Simulation summary

According to rev-vdW-DF2, GePoTe (P21/m) has an average nearest-neighbor distance at the 3-coordinate Po site of 3.084 angstrom.